Simulation summary

* CdSnSeTe [P-6m2]: DFT-LDA calculated electronic band gap 0.0 eV
* InAlPAs [R3m], biaxially strained by -2% in the (0001) plane: GLLB-SC calculated smallest direct gap 1.641 eV
* W4Se7S [Cm], -3% biaxial strain in (001), no Poisson relaxation: PBE0@PBE calculated smallest direct gap 2.242 eV
* CSiO4 [Imm2]: r2SCAN meta-GGA (remark: doubtful) harmonic average of the effective mass of holes over crystal directions 1.530 m0
* TaSiC2 [P63mc]: DFT (PBEsol) a 3.190 angstrom, cell parameter along the c axis 11.05 angstrom, crystallographic density D_x 7.949 g/cm³, average nearest-neighbour interatomic distance 1.956 angstrom, minimum first-shell coordination distance d_min of Ta 2.042 angstrom, maximum distance from Ta to its first-shell neighbors 2.154 angstrom
* LiBi2NbO6 [Pm]: DFT (PBEsol) a 5.387 angstrom, b lattice parameter 3.739 angstrom, cell parameter along the c axis 8.043 angstrom, crystallographic density D_x 6.348 g/cm³, average nearest-neighbour interatomic distance 2.017 angstrom, lattice parameter β (conventional cell) 97.64 deg
* Sr2TiSnO6 [Fm-3m], using the Sr2ZrSnO6 cell parameters: PW91 calculated smallest direct gap 2.697 eV
* delafossite PtCoO2: DFT (PBE) (remark: doubtful) near-Fermi-level density of states (DOS, window half-width ≈ 0.2 eV) 0.141 states/eV per atom, average v_F 5.956 10⁵ m/s
* In2Al3B3N8 [Pm]: PET-OMat-S+D3(BJ) (machine-learned potential) volume 10 Å3/atom
* SiSn [P-3m1]: DFT (PBEsol) elastic stiffness c33 117.3 GPa, elastic stiffness c44 22.18 GPa
* rock-salt InAs [Fm-3m], -1.6% uniaxial strain along [110]: DFT-LDA calculated electronic band gap 0.0 eV; vs experiment: unstrained InAs (zincblende, F-43m): band gap 0.35 eV (300 K)
* Hg4GeS6 [Cc], +1.5% biaxial strain in (001), no Poisson relaxation: DFT (PBE) strain energy 2.222 meV atom⁻¹, average of the two in-plane principal stresses (tension taken as positive) 1.036 GPa
* CaAl2HfO6 [Imm2], uniaxial [100] strain of +2.4%, laterally clamped: DFT (PBEsol) average nearest-neighbour interatomic distance 1.944 angstrom, minimum first-shell coordination distance d_min of Hf 2.046 angstrom, maximum distance from Hf to its first-shell neighbors 2.098 angstrom
* GeSiC2 [P6_3mc], using the TiSiC2 cell parameters: DFT (PBE) calculated smallest direct gap 3.134 eV
* MgScSe2I [I-4m2]: PET-MAD-S 1.6+D3(BJ) (machine-learned potential) ΔE_f -1.5 eV/atom
* Ru2Cl3Br3 [Amm2], +0.8% biaxial strain in the (001) plane: rVV10 maximum distance from Ru to its first-shell neighbors 2.523 angstrom, lattice strain perpendicular to the (001) planes -0.545 %
* InGaSe2 [P-6m2]: HSE06@PBE calculated electronic band gap 1.1 eV
* Zr3Se [P6_322]: r2SCAN meta-GGA (remark: doubtful: it includes the strain energy of another functional's geometry) ΔE_f -0.5 eV/atom
* Ni5Al3 [Cmmm], on the lattice of Ni5Ga3: DFT (PBE) near-Fermi-level density of states (DOS, window half-width ≈ 0.2 eV) 0.457 states/eV per atom
* dihafnium nitride [P4_2/mnm]: AM05 near-Fermi-level density of states (DOS, window half-width ≈ 0.2 eV) 0.417 states/eV per atom
* LiAg3O2 [Pn-3m]: WC near-Fermi-level density of states (DOS, window half-width ≈ 0.4 eV) 0.540 states/eV per atom
* HgMgSe2 [P3m1]: MACE-MPA-0 (machine-learned potential) ΔE_f -0.7 eV/atom
* α-trilithium nitride: HSE06 hybrid DFT calculated electronic band gap 2.0 eV; vs experiment: band gap 2.2 eV (300 K)
* Ta3WC2 [P-3m1], ordered P-3m1 structure with 25% unlike-atom pairs: r2SCAN meta-GGA near-Fermi-level density of states (DOS, window half-width ≈ 0.4 eV) 0.295 states/eV per atom, total energy with respect to the P3m1-ordered phase -0.593 meV atom⁻¹
* dibarium germanate [Pnma], using the Ba2SiO4 cell parameters: DFT (PBE) calculated smallest direct gap 4.566 eV
* W3Mo2 [Fmmm], biaxially strained by +2% in the (001) plane: revTPSS near-Fermi-level density of states (DOS, window half-width ≈ 0.2 eV) 0.507 states/eV per atom
* Fe2Co3Pt [Cmmm]: SevenNet-0 (machine-learned potential) volume 12 Å3/atom
* nickel monosilicide [Pmmn], +1.5% axial strain in the [010] direction: r2SCAN meta-GGA calculated electronic band gap 0.0 eV; vs experiment: unstrained NiSi (Pnma): band gap 0 eV (metallic, no gap)
* BeCdSeTe [P3m1]: PBE0@PBE calculated smallest direct gap 2.811 eV
* Pt4Ni4Ge3V5 [Pm]: DFT (PBEsol) average first-shell bond length around the V site 2.608 angstrom
* In3Cu5O4 [Pm], pressurized to 6 GPa: DFT (PBEsol) maximum distance from O to its first-shell neighbors 1.939 angstrom, ΔV/V -10.51 %
* NiCu2Ag [P4/mmm], using the NiCu2Zn cell parameters: DFT (PBEsol) (remark: doubtful) average v_F 5.207 10⁵ m/s